Calculations on the bound Cl–vacancy pair, with the vacancy on the Al site, in copper dialuminide (space group I4/mcm, no. 140) (Cl next to 4 Al and 2 Cu) with r²SCAN yield a Bader charge of Cl of -1.06 e and a Bader volume of Cl of 21.3 Å³.

Calculations on a Cl atom (bonded to B; one of 3 alike) of intact adsorbed BCl3 on Si(100)-(2×1) slab with one OH at the same end of every dimer in a row and one H at the opposite end (coverage 0.85 per nm²) with r²SCAN on r²SCAN+rVV10 geometries (remark: at best metastable, as a reacted form is lower) yield a Bader charge of Cl (ground state) of -0.72 e, a Bader charge of Cl (with the core hole, counting its charge) of 0.01 e, an adsorbate's gain of Bader electrons with the core hole (which overstates the charge transfer) of 0.12 and a range of the initial-state Cl 2p3/2 shifts over the like atoms (highest less lowest) of 0.21 eV.

Calculations on a Cl atom (in Cl2Ge; bonded to Ge) of reacted GeCl4 (split into Cl3Ge (on Ni and Si) and Cl (on Si)) on bare Pnma-NiSi(010) (shortest cell edge along b) (coverage 0.89 per nm²) with r²SCAN on r²SCAN+rVV10 geometries (remark: the thin slab distorts; the surface is metastable, as it has a lower form; other products may be lower) yield a Bader charge of Cl (ground state) of -0.51 e.

With r²SCAN on r²SCAN+rVV10 geometries, we obtain for a Cl atom (bonded to Si and Co of the surface) of reacted WCl5 (split into Cl2W (on Co and Si), 2 × Cl (on Si) and Cl (on Co and Si)) on uncovered (111) face of CoSi2 with a terminal silicon–cobalt–silicon trilayer (coverage 0.91 per nm²) (remark: other products may be lower) a Bader charge of Cl (ground state) of -0.64 e, a Bader charge of Cl (with the core hole, counting its charge) of -0.07 e and an adsorbate's gain of Bader electrons with the core hole (which overstates the charge transfer) of 0.49.

Calculations on the bound Cl–vacancy pair, with the vacancy on the Si site, in ruthenium monosilicide (space group Pm-3m, no. 221) (Cl next to 8 Ru and 6 Si) with r²SCAN yield a Bader charge of Cl of -0.55 e and a Bader volume of Cl of 13.3 Å³.

With r²SCAN on r²SCAN+rVV10 geometries, we obtain for a Cl atom (in Cl2Ti; bonded to Ti; one of 2 alike) of the adsorbed product of the step O-H* + O-TiCl3* → (O)2TiCl2* + HCl (earlier: TiCl4 binds at O-H and loses Cl as HCl) on hydroxylated (0001) surface of α-Al2O3 with a bridging OH density of 15.3 nm⁻² (coverage 0.73 per nm²) (remark: the product may have lower forms) a Bader charge of Cl (ground state) of -0.67 e, a Bader charge of Cl (with the core hole, counting its charge) of 0.07 e, an adsorbate's gain of Bader electrons with the core hole (which overstates the charge transfer) of 0.27 and a range of the initial-state Cl 2p3/2 shifts over the like atoms (highest less lowest) of 0.30 eV.

Calculations on a Cl atom (in Cl3Hf; bonded to Hf; accepting an H bond from N; one of 3 alike) of the adsorbed product of the step N-H* + HfCl4 → N-HfCl3* + HCl on TiN(111), with a full layer of NH in the places of the next N (coverage 1.08 per nm²) with r²SCAN on r²SCAN+rVV10 geometries (remark: an idealized termination; the product may have lower forms) yield a Bader charge of Cl (ground state) of -0.66 e, a Bader charge of Cl (with the core hole, counting its charge) of 0.03 e, an adsorbate's gain of Bader electrons with the core hole (which overstates the charge transfer) of 0.44 and a range of the initial-state Cl 2p3/2 shifts over the like atoms (highest less lowest) of 0.28 eV.

Calculations on a Cl atom (in CH3AlCl; bonded to Al; accepting an H bond from O) of the adsorbed product of the step O-H* + AlMe2Cl → O-AlMeCl* + CH4 on α-cristobalite SiO2(101) with 4.9 single silanols per nm² (coverage 0.61 per nm²) with r²SCAN on r²SCAN+rVV10 geometries (remark: the product may have lower forms) yield a Bader charge of Cl (ground state) of -0.81 e, a Bader charge of Cl (with the core hole, counting its charge) of 0.03 e and an adsorbate's gain of Bader electrons with the core hole (which overstates the charge transfer) of 0.11.

With r²SCAN on r²SCAN+rVV10 geometries, we obtain for a Cl atom (in Cl5Si2; bonded to Si, and to Hf of the surface; one of 2 alike) of reacted Si2Cl6 (split into Cl5Si2 (on Hf and O) and Cl (on Hf)) on hydroxylated (-111) face of monoclinic-phase HfO2 bearing 2.3 terminal and 2.3 bridging OH groups per square nanometer (coverage 0.76 per nm²) (remark: other products may be lower) a Bader charge of Cl (ground state) of -0.72 e, a Bader charge of Cl (with the core hole, counting its charge) of -0.01 e, an adsorbate's gain of Bader electrons with the core hole (which overstates the charge transfer) of 0.18 and a range of the initial-state Cl 2p3/2 shifts over the like atoms (highest less lowest) of 0.08 eV.

Calculations on a Cl atom (in Cl3W; bonded to W, and to 3 Mo of the surface) of the adsorbed product of the step WCl4* → WCl3* + Cl* (earlier: WCl5 dissociates at its bond to Cl) on bare Mo(110) surface (coverage 0.89 per nm²) with r²SCAN on r²SCAN+rVV10 geometries (remark: the product may have lower forms) yield a Bader charge of Cl (ground state) of -0.66 e, a Bader charge of Cl (with the core hole, counting its charge) of -0.13 e and an adsorbate's gain of Bader electrons with the core hole (which overstates the charge transfer) of 0.65.

With r²SCAN, we obtain for a Cl–H defect pair (Cl_{C}–H_{i}) in 4H-carborundum (4H polytype, charge +2, on the C site with 4 Si at 1.89 Å, atom: Cl with 4 Si at 2.25 to 2.49 Å, part of the defect) a Bader charge of Cl (ground state) of -0.91 e.

With r²SCAN on r²SCAN+rVV10 geometries, we obtain for a Cl atom (in Cl3Hf; bonded to Hf, and to Ru of the surface; one of 2 alike) of the adsorbed product of the step HfCl4 → HfCl3* + Cl* on bare Ru(0001) surface (coverage 0.99 per nm²) (remark: the product may have lower forms) a Bader charge of Cl (ground state) of -0.59 e, a Bader charge of Cl (with the core hole, counting its charge) of -0.04 e and an adsorbate's gain of Bader electrons with the core hole (which overstates the charge transfer) of 0.62.

Calculations on a Cl atom (in Cl3MoO; bonded to Mo, and to W of the surface) of the adsorbed product of the step MoOCl4 → MoOCl3* + Cl* on bare W(110) surface (coverage 0.88 per nm²) with r²SCAN on r²SCAN+rVV10 geometries (remark: not fully relaxed in its magnetic state; the product may have lower forms) yield a Bader charge of Cl (ground state) of -0.65 e, a Bader charge of Cl (with the core hole, counting its charge) of -0.06 e and an adsorbate's gain of Bader electrons with the core hole (which overstates the charge transfer) of 0.64.

Calculations on a Cl atom (bonded to Mo, and to 2 Cu of the surface) of intact adsorbed MoO2Cl2 on bare Cu(111) surface (coverage 1.14 per nm²) with r²SCAN on r²SCAN+rVV10 geometries (remark: partly dissociated, with a bond stretched by over 18%; at best metastable, as a reacted form is lower) yield a Bader charge of Cl (ground state) of -0.57 e, a Bader charge of Cl (with the core hole, counting its charge) of -0.04 e and an adsorbate's gain of Bader electrons with the core hole (which overstates the charge transfer) of 0.61.

With r²SCAN on r²SCAN+rVV10 geometries, we obtain for a Cl atom (bonded to Si, and to Ru of the surface; one of 2 alike) of intact adsorbed SiCl4 on clean (110)-oriented RuAl surface (coverage 1.00 per nm²) (remark: at best metastable, as a reacted form is lower) a Bader charge of Cl (ground state) of -0.73 e, a Bader charge of Cl (with the core hole, counting its charge) of -0.16 e and an adsorbate's gain of Bader electrons with the core hole (which overstates the charge transfer) of 0.55.

With r²SCAN on r²SCAN+rVV10 geometries, we obtain for a Cl atom (bonded to Ga) of intact adsorbed GaCl3 on bare Ir(111) surface (coverage 0.98 per nm²) (remark: at best metastable, as a reacted form is lower) a Bader charge of Cl (ground state) of -0.55 e.